## Na3EuI6 (No. 5)
r2SCAN+rVV10 results
Eu 5d orbital occupancy per atom: 1.7
Eu 4f orbital occupancy per atom: 6.5
occupied Eu 4f band centre relative to the VBM: -0.91 eV
I 5p orbital occupancy per atom: 5.5
occupied I 5p band centre relative to the VBM: -1.12 eV